| Crystal | Symmetry | Theory | Result |
|---|---|---|---|
| CdSnZn2Te4 | I-4 | PET-MAD-S 1.6 (machine-learned potential) | atomic volume 34.0 Å³ per atom |
| orthorhombic Co2PdSiO4 | #42 | LDA+U | largest atomic spin magnetic moment 2.515 μB |